Simulation summary

[r2SCAN] NdRh3Sb2 (space group C2/m), (001) facet: γ_surf = 1.37 J/m2
[r2SCAN] wurtzite-derived Mg2N3Sb, (001) facet (remark: may be polar): γ_surf = 1.68 J/m2
[r2SCAN] Sr17Cu18AuP18 (space group C2), (11-1) surface: γ_surf = 1.00 J/m2
[r2SCAN] Ge5O24Zn12Zr (space group P1), (1-10) facet: γ_surf = 1.09 J/m2
[r2SCAN+rVV10] SbTe2Tl (space group R-3m), (10-17) facet: γ_surf = 0.34 J/m2
[r2SCAN+rVV10] BiCdRbTe3 (space group Cmcm), (021) facet: γ_surf = 0.34 J/m2
[r2SCAN] Rh3Pt (space group I4/mmm), (111) surface: γ_surf = 2.36 J/m2
[r2SCAN] Ge2Th (space group Cmcm), (130) facet: γ_surf = 0.98 J/m2
[r2SCAN] LaMg8Al4 (space group I4/mmm), (321) surface: γ_surf = 0.89 J/m2
[r2SCAN] Cd2Sn2Sb3As (space group C2), (001) surface: γ_surf = 0.51 J/m2
[r2SCAN] Bi17In6GaO36 (space group P1), (01-1) surface (remark: perhaps lowered by a distortion): γ_surf = 0.48 J/m2
[r2SCAN+rVV10] Be2Ge2AsP3 (space group C2), (20-1) surface: γ_surf = 1.29 J/m2
[r2SCAN+rVV10] B4Zr (space group P4/mbm), (211) facet: γ_surf = 1.59 J/m2
[r2SCAN] Ir2LaO6 (space group P-31m), (2-1-12) facet: γ_surf = 1.21 J/m2
[r2SCAN] Al6CrLu17O36 (space group P1), (001) facet: γ_surf = 1.62 J/m2
[r2SCAN] ReSi (space group P213), (211) surface: γ_surf = 2.66 J/m2